Computed values

* Si(100)-(2×1) with one Si–OH and one Si–H per dimer and all Si–OH sites along the same edge of the row, reaction O-[C3H9Si]* + HfCl4 → O-HfCl3* + [C3H9Si]Cl at a full inhibitor layer of (dimethylamino)trimethylsilane (bound by SiMe3(NMe2) + H* → SiC3H9* + C2H7N; 3.4 per nm²), less one molecule per cell,, slab cell with a surface area of 1.18 nm²: r²SCAN+rVV10 (remark: not checked against measurements) energy of the transition state with respect to the separated reactants 1.15 eV, ΔE‡ (from the adsorbed state) 2.14 eV, ΔE_rxn (separated reactants → adsorbed products) -0.93 eV, energy of the separated products relative to the separated reactants -0.60 eV
* bare cubic-phase TaN(100) with a distortion, reaction HfCl4 → HfCl3* + Cl* at a full inhibitor layer of ethanol (bound by EtOH → C2H5O* + ½ H2; 7.8 per nm²), supercell area 1.54 nm², p_gas = 10 Pa: transition-state theory on r²SCAN+rVV10 (remark: not checked against measurements; from a constrained structure, not a true saddle; its electronic state is in doubt; the final products' energy is unknown; the ideal slab's distortion is peculiar to this cell; with estimated vibrations) common logarithm of the net per-site reaction rate in s⁻¹ at 150 °C, competition from other reactions ignored -40.1, common logarithm of the net per-site reaction rate in s⁻¹ at 250 °C, competition from other reactions ignored -32.6, common logarithm of the net per-site reaction rate in s⁻¹ at 350 °C, competition from other reactions ignored -27.5